Computed values

Q: What does DD-r2SCAN give for the Fe_Ti defect in anatase TiO2 [I41/amd] (M_tot = 4 μ_B at q = +2, M_tot = 3 μ_B at q = +1) (remark: the same atoms are lower as another defect; the spin is unsure; the carrier changes its orbital on the way; such barriers missed their lab check, and real ones can be far lower)?
A: The activation barrier for capture of an electron at charge +2, Marcus model is 0.83 eV.